Calculated properties

Within HISS, a (010) slab of ZnCa5O6 (space group C2/m) (14.9 Å thick film) is found to have an electron affinity of 0.97 eV.
Within HSE, a (010) slab of ordered Ta0.5Nb0.5W3 (space group Imm2) (9.0 Å thick film) is found to have a density of states within about 0.2 eV of the Fermi energy of 0.477 states/eV per atom.
Within r²SCAN, Ga substituting for B (site 1 of 2) in InAl3B2As6 (space group P1) (1 in 8) is found to have a lattice parameter a of 3.884 Å, a unit cell dimension b of 6.731 Å, a unit cell dimension c of 10.42 Å, a mean dopant–neighbour distance over the 4 closest atoms of 2.543 Å and an atomic volume change ΔΩ/Ω_0 of 1.575 %.
Br on the Se site in a sheet of PtSSe (substituted fraction x = 1/12) was studied in mBEEF (remark: doubtful: it includes the strain energy of another functional's geometry), where its substitutional energy equals 1.37 eV.
A (100) slab of NiFeCaSi2 (space group I-4m2) (7.7 Å thick film) was studied in r²SCAN, where its mean nearest-neighbour distance equals 2.410 Å, its slab thickness between the outermost nuclei equals 6.199 Å and its min. internuclear distance equals 2.227 Å.
The (110) surface of Ti2NbPd (space group P4/mmm) (11.2 Å film) was studied in SOGGA (remark: doubtful: it includes the strain energy of another functional's geometry), where its surface energy σ equals 2.30 J/m^2.
CuBaSi (space group P213) was studied in GGA-PBEsol, where its lowest optical phonon frequency at Γ (imaginary shown as negative) equals 63.72 1/cm.
Within r²SCAN, La substituting for Sc in Sc3RhGa3Si2 (space group P31m) (1 in 9) is found to have a substitutional energy of 0.96 eV.
Zn on the Li site in BiTlLi2Cl6 (space group R-3) (substituted fraction x = 1/6) was studied in MACE-MPA-0 (machine-learned potential), where its substitutional energy equals 2.21 eV.
A (11-20) slab of CrAuTe2 (space group R-3m) (7.9 Å thick film) was studied in HSE (remark: doubtful), where its electron affinity equals 5.11 eV.
Within MACE-MPA-0 (machine-learned potential), TlSe-type In0.5Ga0.5Te is found to have a volume per atom of 31.4 Å³/atom.
The neutral Ge self-interstitial in ordered Ge0.75Si0.25 (space group R-3) (64-atom supercell) was studied in DFT-LDA (remark: doubtful: the cell, or its vacuum, may be too small for this result), where its density of states within about 0.4 eV of the Fermi energy equals 0.258 states/eV per atom.
A (111) slab of Ru3V (space group Pm-3m) (10.8 Å thick film) was studied in r²SCAN, where its density of states within about 0.2 eV of the Fermi energy equals 1.169 states/eV per atom.
Within r2SCAN+SOC, neutral antisite Y on the Pd sublattice (site 4 of 5) in Pd12TaY3 (space group P4/mmm) (32-atom supercell) is found to have a density of states within about 0.4 eV of the Fermi energy of 0.277 states/eV per atom.
SnPt2Y2 (space group P4/mbm) was studied in DFT-LDA (remark: doubtful: it includes the strain energy of another functional's geometry), where its ΔE_f equals -1.15 eV atom⁻¹.
Ge on the Sb site (site 2 of 3) in PdRh3Ba2Sb4 (space group C222) (substituted fraction x = 1/12) was studied in r²SCAN, where its density of states within about 0.4 eV of the Fermi energy equals 0.618 states/eV per atom.